low-density amorphous InGaZnO4 (5.24 g/cm³), O atom (bonded to 1 Ga and 2 Zn; 3.74 Å from the defect) at interstitial H (charge -1; as H on metal; nearest metals Zn at 1.7 Å, Zn at 1.8 Å, Zn at 3.5 Å, Ga at 3.6 Å and In at 3.7 Å) by DFT (r2SCAN) (remark: such values missed their lab check; a learned potential made the glass; usually not the lowest form at this charge; includes a lasting rearrangement of the glass) => C_Q(¹⁷O) 4.48 MHz, EFG tensor asymmetry 0.39
amorphous In-Ga-Zn oxide (In:Ga:Zn = 1:1:2), O atom (bonded to 2 In and 2 Zn at 1.98 to 2.21 Å), defect-free, quenched sample 3 by HSE06 on r²SCAN geometries (remark: such values missed their lab check; a learned potential made the glass) => C_Q(¹⁷O) 2.51 MHz
amorphous In2O3 (a-In2O3), O atom (bonded to 3 In at 2.05 to 2.14 Å), defect-free, quenched sample 3 by DFT (r2SCAN) (remark: such values missed their lab check; a learned potential made the glass) => C_Q(¹⁷O) 3.36 MHz, EFG tensor asymmetry 0.08
amorphous In-Ga oxide (In:Ga = 1:1), O atom (bonded to 2 In and 2 Ga; 3.70 Å from the defect) at interstitial H (charge -1; as H on metal; nearest metals Ga at 1.8 Å, In at 2.0 Å, In at 2.7 Å, In at 3.1 Å and In at 3.4 Å) by HSE06 on r²SCAN geometries (remark: such values missed their lab check; a learned potential made the glass; usually not the lowest form at this charge; includes a lasting rearrangement of the glass) => C_Q(¹⁷O) 2.53 MHz
amorphous oxide with a metal composition of In:Ga:Zn = 2:2:1, O atom (bonded to 3 In at 2.06 to 2.18 Å), defect-free, quenched sample 5 by r²SCAN with semicore states (remark: such values missed their lab check; a learned potential made the glass) => C_Q(¹⁷O) 5.27 MHz
amorphous oxide with a metal composition of In:Ga:Zn = 3:1:1, O atom (bonded to 3 In and 1 Ga; 3.16 Å from the defect) at an O vacancy (charge +2; the missing O was bonded to 2 In and 1 Ga; nearest metals Ga at 1.9 Å, In at 2.2 Å, In at 2.2 Å, In at 3.4 Å and In at 3.8 Å) by DFT (r2SCAN) (remark: such values missed their lab check; a learned potential made the glass; includes a lasting rearrangement of the glass) => C_Q(¹⁷O) -1.59 MHz, EFG tensor asymmetry 0.66
amorphous oxide with a metal composition of In:Ga:Zn = 1:2:1, O atom (bonded to 2 Ga and 2 Zn at 1.87 to 2.15 Å), defect-free, quenched sample 4 by DFT (r2SCAN) (remark: such values missed their lab check; a learned potential made the glass) => C_Q(¹⁷O) -3.80 MHz, EFG tensor asymmetry 0.86
amorphous oxide with a metal composition of In:Ga:Zn = 5:1:3, O atom (bonded to 3 In and 1 Zn at 1.92 to 2.48 Å), defect-free, quenched sample 2 by DFT (r2SCAN) (remark: such values missed their lab check; a learned potential made the glass) => C_Q(¹⁷O) 2.79 MHz, EFG tensor asymmetry 0.55
amorphous oxide with a metal composition of In:Ga:Zn = 2:1:2, O atom (bonded to 3 In; 3.20 Å from the defect) at interstitial H (charge +1; as a hydroxyl; nearest metals Zn at 2.4 Å, In at 2.5 Å, Ga at 2.5 Å, Ga at 2.5 Å and Zn at 2.6 Å) by DFT (r2SCAN) (remark: such values missed their lab check; a learned potential made the glass) => C_Q(¹⁷O) -3.93 MHz, EFG tensor asymmetry 0.87
amorphous InGaO_x (In/Ga = 1/5), O atom (bonded to 1 In and 2 Ga; 2.70 Å from the defect) at an O vacancy (charge 0; the missing O was bonded to 3 Ga; nearest metals Ga at 1.5 Å, Ga at 1.6 Å, Ga at 2.2 Å, Ga at 3.5 Å and Ga at 3.9 Å) by DFT (r2SCAN) (remark: such values missed their lab check; a learned potential made the glass) => C_Q(¹⁷O) 5.69 MHz, EFG tensor asymmetry 0.57
amorphous oxide with a metal composition of In:Ga:Zn = 4:2:3, O atom (bonded to 2 In, 1 Ga and 1 Zn; 3.67 Å from the defect) at interstitial H (charge -1; as a hydroxyl; nearest metals Zn at 2.5 Å, Zn at 2.5 Å, In at 2.6 Å, In at 2.9 Å and In at 3.0 Å) by DFT (r2SCAN) (remark: such values missed their lab check; a learned potential made the glass; it may ionize in a larger cell; metals trap two of the electrons, and in HSE06 such forms are almost never as stable as charge +1) => C_Q(¹⁷O) 2.27 MHz, EFG tensor asymmetry 0.26
amorphous oxide with a metal composition of In:Ga:Zn = 4:1:1, O atom (bonded to 3 In at 2.05 to 2.08 Å), defect-free, quenched sample 1 by DFT (r2SCAN) (remark: such values missed their lab check; a learned potential made the glass) => C_Q(¹⁷O) 6.51 MHz, EFG tensor asymmetry 0.19
amorphous Ga2O3 (a-Ga2O3), O atom (bonded to 3 Ga; 2.66 Å from the defect) at an O vacancy (charge 0; the missing O was bonded to 4 Ga; nearest metals Ga at 1.5 Å, Ga at 1.8 Å, Ga at 2.3 Å, Ga at 2.3 Å and Ga at 3.4 Å) by DFT (r2SCAN) (remark: such values missed their lab check; a learned potential made the glass) => C_Q(¹⁷O) -4.06 MHz, EFG tensor asymmetry 0.86
amorphous oxide with a metal composition of In:Ga:Zn = 3:1:2, O atom (bonded to 2 In and 2 Zn; 3.15 Å from the defect) at interstitial H (charge -1; as H on metal; nearest metals Zn at 1.7 Å, Zn at 1.7 Å, In at 3.0 Å, In at 3.2 Å and Ga at 3.3 Å) by DFT (r2SCAN) (remark: such values missed their lab check; a learned potential made the glass; the structure isn't a minimum in HSE06; usually not the lowest form at this charge; includes a lasting rearrangement of the glass) => C_Q(¹⁷O) -2.05 MHz, EFG tensor asymmetry 0.61